Calculated properties

bixbyite Y2O3, pair made of an Al-for-Y substitution and an Al-for-Y substitution (AlY–AlY), charge -1, spin 1/2, on the Y site with 6 O at a mean 2.28 Å and the Y site with 6 O at a mean 2.28 Å, about C1 symmetry, nucleus: Y with 6 O at 2.21 to 2.41 Å, with the most spin | DD-PBE0 on HSE06 geometries (remark: hardly checked against measurements for such a metal; the orbital term is left out, and may be large; the isotropic part lacks core polarization) | isotropic ⁸⁹Y hyperfine coupling a -48.4 MHz | axial ⁸⁹Y hyperfine coupling b (A∥ = a + 2b) -4.19 MHz